Compound  Space group  Case  Method  Remark  Result
Pb4SnS4Se  R-3m  +1% biaxial strain in the (0001) plane  PET-MAD-S 1.6 (machine-learned potential)  -  strain energy 1.176 meV per atom; mean in-plane normal stress in the tension-positive convention 0.698 GPa
Si7Sn  R3m  (0001) in-plane biaxial strain of -3%  MS0  -  strain energy 27.99 meV per atom; mean in-plane normal stress in the tension-positive convention -6.804 GPa
Ag2CsF6Rh  R-3  -0.8% strain applied along the [11-20] axis  PET-OMat-S (machine-learned potential)  -  strain energy 0.102 meV per atom; uniaxial stress (+ tensile, − compressive) -0.221 GPa
Cu3Sn  P63/mmc  sheared by +1.5% between the [1-100] and [11-20] axes  r2SCAN+rVV10  -  strain energy 0.153 meV per atom; shear stress component 0.301 GPa
BrH3S  R3m  +3% strain applied along the [1-100] axis  rVV10  -  strain energy 0.910 meV per atom; uniaxial stress (+ tensile, − compressive) 0.694 GPa
Ag2HgS4Sn  I-42m  ε = +1% along [001], all other strain components zero  GGA-PBEsol  -  strain energy 0.556 meV per atom; uniaxial stress (+ tensile, − compressive) 0.741 GPa
GeNiZr half-Heusler  -  (001) in-plane biaxial strain of +3%  SG4  -  strain energy 25.36 meV per atom; mean in-plane normal stress in the tension-positive convention 7.973 GPa
Ca3Cu2Zn2P4  P-3m1  -1.5% uniaxial strain along [0001]  PET-MAD-S 1.6 (machine-learned potential)  -  strain energy 1.289 meV per atom; uniaxial stress (+ tensile, − compressive) -1.476 GPa
ScTlSnBr6  P312  +1.5% uniaxial strain along [1-100]  r2SCAN+rVV10  -  strain energy 0.177 meV per atom; uniaxial stress (+ tensile, − compressive) 0.116 GPa
Cs2NaIrCl6  Fm-3m  -0.8% uniaxial strain along [110]  PET-OMAD-S (machine-learned potential)  -  strain energy 0.157 meV per atom; uniaxial stress (+ tensile, − compressive) -0.246 GPa
Co4N  Pm-3m  +1% uniaxial strain along [111]  PET-OMat-S (machine-learned potential)  -  strain energy 0.659 meV per atom; uniaxial stress (+ tensile, − compressive) 2.109 GPa
GaInPSb  P3m1  sheared by +6.75% between the [0001] and [1-100] axes  GGA-PBEsol  -  strain energy 8.902 meV per atom; shear stress component 1.559 GPa
CuIr3  Cmmm  +1.2% strain applied along the [100] axis  PET-OMat-S (machine-learned potential)  -  strain energy 1.789 meV per atom; uniaxial stress (+ tensile, − compressive) 3.287 GPa
AgCdLaSb2  P3m1  sheared by +3% between the [11-20] and [1-100] axes  SevenNet-0 (machine-learned potential)  -  strain energy 1.255 meV per atom; shear stress component 0.462 GPa
Bi2OS2  P4/nmm  sheared by +2.25% between the [001] and [100] axes  LDA  -  strain energy 0.606 meV per atom; shear stress component 0.408 GPa
tristrontium aluminate (Sr3Al2O6)  I4/mmm  +1.6% equibiaxial strain in (001), other strain components zero  PET-OMAD-S+D3(BJ) (machine-learned potential)  -  strain energy 6.841 meV per atom; mean in-plane normal stress in the tension-positive convention 5.285 GPa
AgBr3Pb  Pm  +2.4% equibiaxial strain in (001), other strain components zero  GGA-PBEsol  -  strain energy 5.741 meV per atom; mean in-plane normal stress in the tension-positive convention 0.998 GPa
2H-stannic sulfide  -  sheared by +2.25% between the [0001] and [11-20] axes  PET-OMAD-S+D3(BJ) (machine-learned potential)  doubtful: it relaxed to a cell whose proportions differ from the given one's by over 8%  strain energy 0.542 meV per atom; shear stress component 0.364 GPa
aluminium tetraoxycarbide (Al4CO4)  Cmc21  (001) in-plane biaxial strain of +0.5%  r²SCAN  -  strain energy 0.496 meV per atom; mean in-plane normal stress in the tension-positive convention 1.282 GPa
Al2As5In3  R3m  +3% strain applied along the [0001] axis  MACE-MPA-0 (machine-learned potential)  -  strain energy 6.646 meV per atom; uniaxial stress (+ tensile, − compressive) 2.624 GPa
zinc monoxide (ZnO)  -  (10-10) in-plane biaxial strain of +2.4%  MACE-MPA-0 (machine-learned potential)  -  strain energy 7.894 meV per atom; mean in-plane normal stress in the tension-positive convention 4.230 GPa
In2N6Sc3Y  P3m1  (10-10) in-plane biaxial strain of +3%  PET-OMat-S (machine-learned potential)  -  strain energy 24.40 meV per atom; mean in-plane normal stress in the tension-positive convention 9.801 GPa
Ba6S2Se3Te  C2/m  (001) in-plane biaxial strain of -3%  r²SCAN  -  strain energy 17.46 meV per atom; mean in-plane normal stress in the tension-positive convention -2.651 GPa
Ga2In3P3Sb2  R3m  +2% strain applied along the [1-100] axis  GGA-PBEsol  -  strain energy 2.494 meV per atom; uniaxial stress (+ tensile, − compressive) 1.502 GPa
Sn3Si2  Imm2  -1% uniaxial strain along [010]  HSE12s  -  strain energy 0.956 meV per atom; uniaxial stress (+ tensile, − compressive) -1.075 GPa
2H-molybdenum(IV) telluride  P63/mmc  sheared by +3.6% between the [11-20] and [0001] axes  LDA  -  strain energy 2.521 meV per atom; shear stress component 0.907 GPa
Al3CoNiRu  P4mm  (001) in-plane biaxial strain of -1%  PET-OMat-S (machine-learned potential)  -  strain energy 2.202 meV per atom; mean in-plane normal stress in the tension-positive convention -2.834 GPa
SSc2Se2  Immm  (001) in-plane biaxial strain of +3%  MS0  -  strain energy 17.42 meV per atom; mean in-plane normal stress in the tension-positive convention 4.165 GPa
H2Rb2Te  C2/c  (100) in-plane biaxial strain of +1.6%  mBEEF  -  strain energy 0.677 meV per atom; mean in-plane normal stress in the tension-positive convention 0.215 GPa
HgCd3O4  Pmmm  -1.5% uniaxial strain along [010]  PET-OMat-S (machine-learned potential)  -  strain energy 0.865 meV per atom; uniaxial stress (+ tensile, − compressive) -1.329 GPa
kesterite copper zinc tin sulphide  -  (001) in-plane biaxial strain of +3.6%  PET-OMAD-S (machine-learned potential)  -  strain energy 10.83 meV per atom; mean in-plane normal stress in the tension-positive convention 2.433 GPa
θ-aluminum(III) oxide  C2/m  -0.5% strain applied along the [010] axis  MS-B86bl  -  strain energy 0.297 meV per atom; uniaxial stress (+ tensile, − compressive) -1.746 GPa